First-principles data

Compound	Theory	DD-r²SCANH direct–fundamental gap difference E$_g$,dir − E$_g$ [eV]
double perovskite Sr$_2$YTaO$_6$	DD-r²SCANH with spin-orbit coupling	0.04